Simulation summary

We ran r2SCAN+rVV10 on the reaction O-H* + AlCl3 → O-AlCl2* + HCl (first ligand exchange) on α-cristobalite SiO₂(101) with 4.9 Q3 silanols (single Si-OH) per nm² (1.63 nm² cell) and found that its formed Al-O bond length in the final state (FS) is 1.71 angstrom.

We ran RPBE-D3//r2SCAN+rVV10 on GaEt3 adsorbed on amorphous InGaZnO4 with 6.9 OH per nm² (coverage 0.86 per nm², intact) (remark: not checked against measurements; one small patch, and a learned potential made the glass; the surface is metastable, as it has a lower form) and found that its electronic adsorption energy ΔE_ads, exothermic negative is -1.21 eV.